DFT results

With r2SCAN+rVV10, we obtain for the band of the umbrella of SiH3 bonded to Ge (mixed with the umbrella of SiH3 bonded to Si; one mode per cell) at the reacting site after the step Si2H6(g) → SiH3* + SiH3* (at the two atoms of one dimer (bare Si and bare Ge)) on Si(001)-(2×1) surface terminated with hydrogen except at the reaction site (simulation cell of 2.4 nm²) (remark: the product may have lower forms) an ω_harm of 849 1/cm and a harmonic freq. (deuterated, H → D) of 630 1/cm. Calculations on the band of the antisymmetric Si-O stretch of O bonded to two Si (one mode per cell) at the reacting site after the step O-H* + SiMe3Cl → O-SiMe2Cl* + CH4 on a-SiO2 terminated by OH at an areal density of 4.1 nm⁻² (simulation cell of 1.5 nm²) with rev-vdW-DF2 (remark: such values missed their lab check in r2SCAN+rVV10; one small patch, and a learned potential made the glass; the product may have lower forms) yield an ω_harm of 1103 1/cm.